Calculated properties

| crystal | space group | case | theory | remark | result |
|---|---|---|---|---|---|
| amorphous indium zinc oxide with an atomic In:Zn ratio of 2:1 | - | O atom (bonded to 4 In; 2.71 Å from the defect) at an O vacancy holding one H (charge +1; as H on metal; the missing O was bonded to 4 In; nearest metals In at 2.1 Å, In at 2.2 Å, In at 2.6 Å, In at 3.0 Å and In at 3.5 Å) | DFT-r2SCAN | not checked against measurements; a learned potential made the glass; without the cell's charged background, about 0.2 eV higher per unit of positive charge; with the core hole its sign may differ | initial-state O 1s core-level binding energy shift relative to the O average in the defect-free film -0.33 eV; initial-state contribution to the O 1s binding energy shift, referenced to the same atom with no defect present 0.15 eV |
| C_i near the SiO2/4H-SiC interface, polar (0001) and (000-1) faces | - | 2.2 Å deep in a-SiO2 on C-face 4H-SiC (000-1), interface 2, bonded to 2 O and 1 Si in charge state +2, to 1 O and 2 Si in charge state -2 | DFT-HSE06 | one site in one model; one charge is only metastable; this method missed its lab check | ε_vert(-2 → -1) − E_VBM of 4H-SiC 3.24 eV; reorganisation energy released in charge state -1 after vertical charge transition from -2 0.91 eV; ΔQ (-1/-2) 2.2 amu^½ Å |
| Zn at the Σ9 (114)[1-10] symmetric tilt boundary in body-centred cubic Mo | - | on Mo sites, solute coverage 4.75 atoms/nm² | PBEsol + Landauer transport | the same calculation in r2SCAN missed its lab check on pure metals' clean boundaries; may not be converged | excess specific resistance relative to the clean boundary 0.117 fΩ m²; Sharvin-corrected specific resistance 0.956 fΩ m²; average reflection probability R 54.8 %; Landauer conductance divided by cross-sectional area 0.5727 ×10¹⁵ S/m² |
| interstitial Co in amorphous TiO2 | - | Fermi level in the centre of the gap | DFT-r2SCAN | not checked against measurements; a learned potential made the glass | most stable charge state 2 e |
| Si2Cl6(ads) → SiCl2SiCl3(ads) + Cl(ads) on Ni-terminated δ-Ni2Si(100) (axes b < a < c) | - | - | RPBE//rev-vdW-DF2 | not checked against measurements; a pose with a barely broken bond is lower | energy of reaction with all species adsorbed separately -1.23 eV |
| single Al adatom on Si(111), with one CH3 on each top Si atom | - | unreacted on the surface | rev-vdW-DF2 | the same calculation in r2SCAN+rVV10 missed its lab check | adatom binding energy E_b, free-atom reference (positive = bound) 0.24 eV |
| In in place of one Rh atom 0.8 Å below the Si-terminated MnP-type RhSi(011) surface | - | axes b < a < c, In relaxes off the site | rev-vdW-DF2 | this method missed its lab check on pure metals; reference state: a whole plane shifted sideways, so it may depend on the slab's size | E_segr from a like site at 3.3 Å depth to this site (negative if exothermic) -1.24 eV |
| HZO | Pc | substitutional tungsten on the hafnium site (W_Hf), overall spin moment 1 μB when the defect charge is +1, 2 μB when it is 0 | DFT-HSE06 | - | ΔQ (+1/0) 1.58 amu^½ Å; peak atomic displacement for the +1/0 charge-state pair 0.11 Å |
| double-layer MoSSe with AbA BcB stacking order and Se-terminated outer surfaces (planes Se, Mo, S, S, Mo, Se) | - | stacking order: bottom → top, anions: uppercase, doping: symmetric dual gate, carrier temperature: 300 K, geometry: fixed | rev-vdW-DF2 with spin-orbit coupling | not checked against measurements | carrier fraction in layer 1 (counted from the bottom) at 0.3×10¹³ cm⁻² electron doping 0.65; carrier fraction in layer 2 (counted from the bottom) at 0.3×10¹³ cm⁻² electron doping 0.35; carrier fraction in layer 1 (counted from the bottom) at 1×10¹³ cm⁻² electron doping 0.63; carrier fraction in layer 2 (counted from the bottom) at 1×10¹³ cm⁻² electron doping 0.37; carrier fraction in layer 1 (counted from the bottom) at 3×10¹³ cm⁻² electron doping 0.59; carrier fraction in layer 2 (counted from the bottom) at 3×10¹³ cm⁻² electron doping 0.41 |
| gas-phase dissociation CrMe → Cr + CH3 | - | - | CCSD(T)//ωB97X-D3(BJ) | not checked against measurements | bond dissociation energy (BDE) at 0 K 1.99 eV |
| Al adsorbed on free-standing monolayer 1T-HfSe2 | - | - | rev-vdW-DF2 | depends on the cell's size; not checked against measurements | formation enthalpy of the neutral defect with respect to fcc Al 0.91 eV |
| self-trapped holes (a peroxide at charge +2) in amorphous In-Ga-Zn oxide (In:Ga:Zn = 5:1:6) | - | on atoms within a few Å of an O site at the top of the valence band, originally bonded to Zn at 1.87 Å, Zn at 1.87 Å, Zn at 1.93 Å | HISS | a learned potential made the glass; not checked against measurements, and a related check on crystals missed; one site in one model | transition level (2+/0) below E_c 1.83 eV; transition level (2+/0) above E_v 1.12 eV |
| amorphous In-Ga-Zn oxide (In:Ga:Zn = 1:2:1) | - | nearest metal to an H on metal at an O vacancy holding one H (charge -1; with two electrons trapped on metals) | r2SCAN ΔSCF | not checked against measurements; a learned potential made the glass; without the cell's charged background, about 0.2 eV higher per unit of positive charge; some sites may ionize in a larger cell; some sites aren't minima in HSE06; some sites include a lasting rearrangement of the glass; most sites are probably less stable than at charge +1 | avg. ΔBE(Ga 2p) (8 Ga sites, vs. mean Ga BE of the defect-free film) -0.30 eV; Ga 2p binding energy minus its mean value in the defect-free film (minimum over 8 Ga sites) -0.60 eV; maximum ΔE_B(Ga 2p) over 8 Ga-occupied sites, referenced to the mean for Ga in the defect-free film -0.09 eV |
| reaction Ti(NH3)Cp2* → TiCp2* + NH3* on N/Ti-terminated TiN(100) | - | - | rev-vdW-DF2 | the barrier may be far too high, as the path may not begin at the reactant's lowest pose | breaking Ti-N bond distance at the TS 2.99 Å; ν‡ (magnitude of the imaginary frequency, fixed slab) 89 1/cm; transition-state net Bader charge of the adsorbate -0.06 e; ΔE_ZPE‡ for the forward reaction -0.01 eV |
| Ir(211) with adsorbed CH3CH2CH2CH | - | - | optB88-vdW//rev-vdW-DF2 | the same calculation in rev-vdW-DF2 missed its lab check | formation energy referenced to gas-phase CH4 and H2 1.58 eV |
| a-SiO2 slab with 4.1 surface OH per nm² | - | full inhibitor layer of p-toluidine (bound by toluidine + OH* → C7H8N* + H2O), 1.45 nm² supercell, coverage of 3.4 molecules/nm² | r2SCAN+rVV10 | one patch of a glass that a learned potential made; the full layer is unfavourable at 200 °C and 100 Pa; the slab has a lower form; this layer may not form | widest opening diameter with the most weakly bound molecule removed 3.7 Å; surface coverage θ from the molecules' van der Waals radii 0.85; maximum opening diameter 3.5 Å; mean h_top of the molecules, measured from the surface 4.8 Å |